Y5RuAu4 [P4/mmm, #123]; r²SCAN; cell volume per atom: 22.3 Å³/atom
TiTa2Nb5 [I4/mmm, #139]; r²SCAN; cell volume per atom: 17.9 Å³/atom
Rb3PaNp2Te6 [C2/m, #12]; r2SCAN+rVV10; cell volume per atom: 38.4 Å³/atom
La2Ni2InAl [Cm, #8]; r²SCAN; cell volume per atom: 21.9 Å³/atom
Cs4Pa3Ge4O17 [C2/m, #12]; r²SCAN; cell volume per atom: 19.4 Å³/atom
CoTiNbO6 [P42nm]; r2SCAN+U; cell volume per atom: 10.3 Å³/atom
MoIn4 [Im-3m, #229]; r²SCAN; cell volume per atom: 25.7 Å³/atom
Mg2Cr2O7 [C2/m, #12]; r2SCAN+U; cell volume per atom: 11.7 Å³/atom
FrAmPo2 [R-3m, #166]; r2SCAN+rVV10; cell volume per atom: 44.6 Å³/atom
Ca3Pd8Pt [R-3m, #166]; r²SCAN; cell volume per atom: 18.3 Å³/atom
CsKCdF4 [I4mm, #107]; r²SCAN; cell volume per atom: 19.7 Å³/atom
Li2AgThCl8 [P-1, #2]; r2SCAN+rVV10; cell volume per atom: 24.3 Å³/atom
CaLaCuSeS2 [Cmcm, #63]; r²SCAN; cell volume per atom: 23.9 Å³/atom
ScRu2IrC [P4/mmm, #123]; r²SCAN; cell volume per atom: 13.4 Å³/atom
La4RuGa [C2/c, #15]; r²SCAN; cell volume per atom: 30.0 Å³/atom
SrCaSi2P4 [I-4, #82]; r²SCAN; cell volume per atom: 22.3 Å³/atom